Simulation summary

W_{Hf}–La_{Hf} in monoclinic HfO2 (P2_1/c, no. 14) (charge 0, spin 1/2, about C1 symmetry, nucleus: Hf with 7 O at 2.04 to 2.22 Å, 3.38 Å from the atom with the most spin) was studied in HSE06 (remark: hardly checked against measurements for such a metal; the isotropic part lacks core polarization), where its ¹⁷⁷Hf Fermi contact hyperfine interaction equals 25.1 MHz and its ¹⁷⁷Hf anisotropic hyperfine parameter b (A∥ = a + 2b) equals 0.82 MHz.